Simulation summary

* olivine-type Al2MgS4, v(Mg)^{×}, 28-atom host supercell, chemical potentials taken from the elemental phases: MACE-MPA-0 (machine-learned potential) E_form 4.80 eV
* orthorhombic gallium aluminum phosphide (Ga2AlP3) in No. 44, H(i)^{×}, 30-atom host supercell, chemical potentials taken from the elemental phases: PET-OMAD-S (machine-learned potential) E_form 0.96 eV
* Ag in Fm-3m, neutral C interstitial, 27-atom cell, from the pure elements: r2SCAN (remark: doubtful) E_form 4.17 eV
* rhombohedral In4PAs2Sb in No. 160, P(Sb)^{×}, 32-atom host supercell, chemical potentials taken from the elemental phases: WC E_form -0.35 eV
* rhombohedral B2NP in No. 160, P(B)^{×} (next to 3 N and 1 P), 28-atom host supercell, chemical potentials taken from the elemental phases: PBE E_form 2.31 eV
* fluorite-type Al2Cu in Fm-3m, neutral Cu vacancy, 24-atom cell, Al-rich: r2SCAN E_form 1.26 eV
* hexagonal Ba-Ac compound Ba3Ac in No. 194, v(Ac)^{×}, in the barium-rich limit, using a cell of 24 atoms: PBEsol E_form 0.85 eV
* tetragonal Hf2GeSiO8 in No. 119, v(Hf)^{×} (site 1 of 2), 36-atom host supercell, chemical potentials taken from the elemental phases: LDA (remark: doubtful: it includes the strain energy of another functional's geometry) E_form 19.25 eV
* monoclinic ordered Si0.5Ge2.5N4 in No. 9, v(N)^{×} (site 5 of 8), 28-atom host supercell, chemical potentials taken from the elemental phases: LDA (remark: doubtful: it includes the strain energy of another functional's geometry) E_form 4.22 eV
* In3GaO6 in R3, neutral In vacancy (site 1 of 3), 40-atom cell, from the pure elements: PBE E_form 8.13 eV
* tetragonal yttrium indium nitride (Y2InN3) in No. 139, In(i)^{×}, 30-atom host supercell, chemical potentials taken from the elemental phases: PBEsol E_form 7.17 eV
* rhombohedral manganese sulfide (MnS) in No. 166, v(Mn)^{×}, in the manganese-rich limit, using a cell of 28 atoms: MACE-MPA-0 (machine-learned potential) E_form -0.28 eV
* monoclinic ordered Hf0.4Zr0.6N in No. 12, v(N)^{×} (site 3 of 3), 30-atom host supercell, chemical potentials taken from the elemental phases: PBE (remark: doubtful: it includes the strain energy of another functional's geometry) E_form 3.35 eV
* rhombohedral CdBe3S2Te2 in No. 160, v(Te)^{×} (site 2 of 2), 32-atom host supercell, chemical potentials taken from the elemental phases: PBE E_form 4.21 eV
* cubic ordered Cs0.25Rb0.75H in No. 221, v(H)^{×} (next to 2 Cs and 4 Rb), 32-atom host supercell, chemical potentials taken from the elemental phases: PBEsol E_form 0.87 eV
* monoclinic Fe-Pt-Ni compound FePtNi in No. 8, v(Ni)^{×} (next to 3 Fe, 3 Ni and 6 Pt), 36-atom host supercell, chemical potentials taken from the elemental phases: r2SCAN (remark: doubtful: it includes the strain energy of another functional's geometry) E_form 1.44 eV